Ni3Pd (space group Pmmn), no spin | LDA | DOS near EF (about ±0.2 eV): 3.165 states/eV per atom
rock-salt yttrium monosulfide, pressurized to 2 GPa | r2SCAN | DOS near EF (about ±0.2 eV): 0.410 states/eV per atom | Fermi-surface average of vF: 9.533 10⁵ m/s | direction-averaged Drude plasma frequency: 7.197 eV | bulk resistivity × MFP, directional mean: 9.662 10⁻¹⁶ Ω m²
monoclinic PbCdPt2Ce2 (space group #8), +4.5% (001) biaxial strain, out-of-plane dimension fixed | PBE (remark: doubtful: the average over energy may be far from the value at the Fermi level itself, and can even change the other way) | DOS near EF (about ±0.2 eV): 2.355 states/eV per atom | spin polarization near EF: 71.25 %
hexagonal titanium mononitride (space group #194), lattice fixed to that of HfN | PBE | DOS near EF (about ±0.2 eV): 0.493 states/eV per atom
trigonal CuPtCo (space group #156), -0.8% biaxial strain parallel to (0001) | LAK | DOS near EF (about ±0.2 eV): 0.677 states/eV per atom | Fermi-surface average of vF: 4.632 10⁵ m/s | spin polarization near EF: -56.03 % | max. atomic spin moment ms: 2.139 Bohr magnetons
rhombohedral Co4Rh (space group #166), +1.5% [0001] uniaxial strain, lateral dimensions fixed | PBEsol | DOS near EF (about ±0.2 eV): 1.272 states/eV per atom | spin polarization near EF: -45.12 % | max. atomic spin moment ms: 1.739 Bohr magnetons | elastic strain energy: 3.108 meV atom⁻¹ | axial stress under uniaxial loading (tensile positive): 6.380 GPa
rhombohedral Hg2PBr (space group #166) | PBE | DOS near EF (about ±0.2 eV): 0.331 states/eV per atom | Fermi-surface average of vF: 6.102 10⁵ m/s
AuTlO2 (space group P4mm) | r2SCAN | DOS near EF (about ±0.2 eV): 0.717 states/eV per atom | Fermi-surface average of vF: 3.703 10⁵ m/s